Calculated properties

crystal; system; functional; remark; result
t-phase ZrO2 (space group P42/nmc) with 6.25 cation% Ce; -2% biaxial strain relative to the polar phase's (111) plane, lowest-energy orientation for this phase, one Zr30Ce2O64 SQS cell; PBEsol; not checked against measurements; "min(apc, bpc, cpc) 5.072 Å; intermediate pseudocubic lattice constant 5.077 Å; longest pseudocubic lattice constant 5.198 Å"
clean GaN(0001) with N adatoms, strained by +1.5% in its plane; reaction 2 N (adatoms) → N2(g) (desorption of a group V dimer) at two adatoms in neighbouring hollows (bare N and bare N), not counting the cost of moving one adatom there from the 2×2 pattern, 1.08 nm² cell; r2SCAN+rVV10; its electronic state is in doubt; ZPE correction to the barrier -0.07 eV
reaction [Co(C2H8N2)(H2O)4]²⁺ + C2H8N2 ⇌ [Co(C2H8N2)2(H2O)2]²⁺ + 2 H2O in aqueous solution; ligand, in any protonation state: ethylenediamine; ωB97M-V/C-PCM//B3LYP-D4 with no outer waters; the same calculation in ωB97M-V/SMD missed its lab check; log K for binding at 25 °C 11.7
amorphous InGaZnO_x (In/Ga/Zn molar ratio 1/2/1); "Ga atom (bonded to 4 O; 3.14 Å from the defect) at interstitial H (charge +1; as a hydroxyl; nearest metals Zn at 2.4 Å, Zn at 2.5 Å, Zn at 2.7 Å, Ga at 3.1 Å and Ga at 3.1 Å)"; r²SCAN; "not checked against measurements; a learned potential made the glass; without the cell's charged background, about 0.2 eV higher per unit of positive charge; with the core hole its sign may differ"; "initial-state chemical shift of the Ga 1s binding energy from its mean in the defect-free film 0.28 eV; initial-state Ga 1s core-level binding energy shift relative to the same atom in the defect-free structure 0.09 eV"